Computed values

1. 3C-SiC, Al on the C site: HSE06 (remark: a further charge may be stable; a charge may not be stable; not checked against measurements) most positive stable charge state 5 e
2. non-crystalline SiCN hydrogenated to 21 at.% H (cell formula Si46N32C26H28), reaction Si-C + H2O → Si-OH + H-C of one molecule with one Si-C bond, at one 1.9 Å bond picked as typical, with the attacked Si bonded to 2 N and 2 C, and the leaving C to 2 H and 2 Si at angles of 107°, 110° and 112° to the bond: r2SCAN+rVV10 (remark: the glass is a bond-switching model; this glass's gap and easiest reactions may be those of defects) zero-point vibrational energy (ZPVE) correction to the saddle-point energy relative to the free molecule and the gas-free glass 0.00 eV, ZPE correction to the reaction energy (from the gas-phase molecule and pristine glass) 0.17 eV
3. gaseous ZrMe, name: methylzirconium: ωB97M-V//ωB97X-D3(BJ) (remark: a ground state's spin is unsure) Zr 5s weight in the hole orbital created by vertical ionization 79 %, Zr 4d weight in the hole orbital created by vertical ionization 17 %, rms radius of the hole orbital for vertical ionization 2.1 Å
4. amorphous In-Ga-Zn oxide (In:Ga:Zn = 1:3:6): HSE06 (remark: a learned potential made the glass; this method's gaps are too narrow, to judge by measurements; larger cells give narrower gaps) calculated electronic band gap, tail states included 2.63 eV
5. surface reaction PtF4* → PtF3* + F* on the Si-terminated PtSi(011) surface (axes b < a < c): r2SCAN+rVV10//rev-vdW-DF2 (remark: the same calculation in rev-vdW-DF2 missed its lab check; further bonds break past the saddle) ETS − EIS, with the adsorbed reactant as initial state 0.14 eV
6. bare Ru(0001), C atom (bonded to 2 H, C and Al) of intact adsorbed AlEt3, coverage 0.99 per nm²: r2SCAN ΔSCF on r2SCAN+rVV10 geometries (remark: its lab check passed, but had no case like this; partly dissociated, with a bond stretched by over 18%) Fermi-referenced C 1s XPS binding energy calibrated to a single measured peak 283.43 eV
7. a-InZnO (In:Zn = 1:5), Zn atom (with a share of the trapped electrons; neighbours O at 2.01, 2.02 and 2.11 Å; nearest metal Zn at 2.54 Å; 2.5 Å from the defect) at an O vacancy holding one H (charge -1; as H on metal; the missing O was bonded to 1 In and 3 Zn; nearest metals Zn at 1.8 Å, Zn at 2.2 Å, In at 2.3 Å, Zn at 2.5 Å and Zn at 3.1 Å): r2SCAN (remark: such values missed their lab check; a learned potential made the glass; it may ionize in a larger cell; metals trap two of the electrons, and in HSE06 such forms are almost never as stable as charge +1) C_Q (e²qQ/h) of ⁶⁷Zn 14.5 MHz, asymmetry parameter η of the electric field gradient tensor 0.60
8. PtAl intermetallic (P213), free-standing [110] nanowire (d = 0.8 nm), 24 atoms per repeat, as Al12Pt12, 300 K, current along the wire: RPBE on rescaled r2SCAN geometries (remark: not checked against measurements) ballistic conductance for a Fermi level shift of -0.2 eV 3.27 G₀, ballistic conductance for a Fermi level shift of -0.1 eV 2.41 G₀, ballistic conductance for a Fermi level shift of +0.1 eV 2.26 G₀, ballistic conductance for a Fermi level shift of +0.2 eV 2.68 G₀